Within HSE06-D3//r²SCAN+rVV10, SiPh(OMe)3 adsorbed on β-Si3N4(0001) with 6.0 F and 6.0 NH per nm² (coverage 0.67 per nm², intact) (remark: not checked against measurements) is found to have an adsorption energy (negative if bound) of -0.83 eV.
MeSO3H adsorbed on bare Mo(110) (molecular adsorption, coverage 0.89 nm⁻²) was studied in rev-vdW-DF2 (remark: the same calculation in r2SCAN+rVV10 missed its lab check; at best metastable, as a reacted form is lower in r2SCAN+rVV10), where its adsorption energy (negative if bound) equals -0.99 eV.